Computed values

Task: estimate the r2SCAN+SOC result for Sr substituting for Ca in CaPd5 [P6/mmm] (1 in 6).
Answer: DOS within ~0.4 eV of EF 0.769 states/eV per atom

Q: What does rev-vdW-DF2 give for 1T-chromium ditelluride [P-3m1, #164]?
A: The DOS within ~0.4 eV of EF is 0.521 states/eV per atom, the degree of spin polarisation around EF is 47.85 % and the highest spin moment of any atom is 2.679 μ_B.

Task: estimate the DFT (r2SCAN) result for trigonal Al3CoRu2 [P-3m1, #164] (remark: doubtful).
Answer: DOS within ~0.4 eV of EF 0.554 states/eV per atom

Task: estimate the r2SCAN+D3(BJ)-ATM result for trigonal CHf5N5Ta [P3m1, #156].
Answer: DOS within ~0.4 eV of EF 0.269 states/eV per atom

Task: estimate the DFT (PBEsol) result for a neutral N vacancy (next to 5 Nb and 1 Ta) in HfTaNb4N6 [Pm] (24-atom cell).
Answer: DOS within ~0.4 eV of EF 0.342 states/eV per atom

Task: estimate the DFT (PBE) result for a Zn substitutional on Ga (Zn_Ga) (4-fold site) in cubic Ga3Te4 [Fd-3m, #227] (x_Zn = 8.33%).
Answer: DOS within ~0.4 eV of EF 0.304 states/eV per atom

Q: What does DFT (r2SCAN) give for a Pd substitutional on Ni (Pd_Ni) (next to 4 Ni and 8 Zn) in orthorhombic AuNi5Zn6 [Pmmm, #47] (site fraction 1/10)?
A: The DOS within ~0.4 eV of EF is 0.317 states/eV per atom.

Q: What does DFT (PBE) give for neutral antisite Co on the Al sublattice (Co_Al) in trigonal Al2Co [P-3m1, #164] (periodic cell with 27 atoms)?
A: The DOS within ~0.4 eV of EF is 0.725 states/eV per atom, the degree of spin polarisation around EF is -22.59 %, the cell spin magnetic moment is 5.475 μ_B and the highest spin moment of any atom is 0.856 μ_B.

Q: What does DFT (PBE) give for neutral antisite Ni on the Zr sublattice (Ni_Zr) in cubic Ni2Zr [Fd-3m, #227] (periodic cell with 24 atoms)?
A: The DOS within ~0.4 eV of EF is 0.888 states/eV per atom.

Q: What does PBE+D3(BJ) give for a N substitutional on Ge (N_Ge) in cubic C3GeSi4 [P-43m, #215] (x_N = 12.5%)?
A: The DOS within ~0.4 eV of EF is 0.057 states/eV per atom.

Task: estimate the DFT (PBEsol) result for LiCo6P4 [P-6m2].
Answer: DOS within ~0.4 eV of EF 0.605 states/eV per atom

Q: What does DFT (r2SCAN) give for a neutral Mo vacancy (V_Mo) (site 2 of 3) in trigonal MoN2Ta [P3, #143] (periodic cell with 36 atoms)?
A: The DOS within ~0.4 eV of EF is 0.328 states/eV per atom.

Task: estimate the DFT (r2SCAN) result for a Fe substitutional on Pd (Fe_Pd) in monoclinic Al8Pd4Th [C2/m, #12] (site fraction 1/8).
Answer: DOS within ~0.4 eV of EF 0.354 states/eV per atom

Task: estimate the DFT (PBEsol) result for a neutral Zr self-interstitial (Zr_i) in orthorhombic Si2TiZr [Pmn2_1, #31] (periodic cell with 32 atoms).
Answer: DOS within ~0.4 eV of EF 0.395 states/eV per atom

Q: What does rSCAN give for a neutral Li vacancy (site 3 of 6) in Li11Mg [P-6m2] (48-atom cell)?
A: The DOS within ~0.4 eV of EF is 0.420 states/eV per atom.

Q: What does LAK give for neutral antisite S on the W sublattice (S_W) in trigonal S4TaW [P-3m1, #164] (periodic cell with 36 atoms) (remark: doubtful)?
A: The DOS within ~0.4 eV of EF is 0.397 states/eV per atom.